Crystal	System	Theory	Remark	Trap level E$_{t}$(0/-1) measured from E$_{V}$ of the WS$_{2}$ monolayer [eV]
W_Hf near the a-HfO$_{2}$/monolayer WS$_{2}$ interface	2.2 Å into the amorphous HfO2 from interface 1, at a site bonded to 7 O	TASK	one site in one model; a metastable level in HSE06; the defect moves or rebonds away from this site; the same calculation in HSE06 missed its lab check	1.77